Simulation summary

r²SCAN predicts that Co incorporated on the Ni sublattice in Cu2NiAsS4 (#121) (on 1 of 4 sublattice sites) (remark: doubtful) has an electronic density of states near the Fermi level (within about 0.4 eV) of 0.352 states/eV per atom, a spin polarization near the Fermi level of -13.47 %, a total spin magnetic moment of the cell of 3.443 μB and a maximum site-projected spin moment of 2.183 μB.